Formula	Symmetry	System	Functional	Superconducting temperature with 0.05 holes per atom in r2SCAN [K]	Superconducting temperature by anisotropic theory with 0.05 holes per atom in r2SCAN [K]	Electron-phonon coupling λ with 0.05 holes per atom in r2SCAN	Logarithmic mean energy of the phonons that couple with 0.05 holes per atom in r2SCAN [meV]
GaCdLiS3	Cm, no. 8	carriers: holes, per-atom: 0.05	r²SCAN	0.0	0.0	0.193	13.2